First-principles data

SiH2I2 adsorbed on Si-terminated tetragonal MoSi2(112) precovered with 4.0 N(CH3)2 per nm², 1.24 nm² cell
functional: rev-vdW-DF2
remark: this method missed its lab check on clean surfaces
adsorption energy ΔE<sub>ads</sub> (exothermic negative): -0.41 eV
E<sub>ads</sub> − E<sub>ads</sub>(clean surface), positive if weaker: 0.23 eV

gas-phase electron-impact dissociative ionization Cr(C<sub>6</sub>H<sub>6</sub>)(CO)<sub>2</sub> + e⁻ → C<sub>6</sub>H<sub>6</sub>⁺ + Cr(CO)<sub>2</sub> + 2e⁻
functional: PBE0-D3(BJ)//ωB97X-D3(BJ)
remark: not checked against measurements; a ground state's spin is unsure
thermochemical threshold at 0 K: 11.01 eV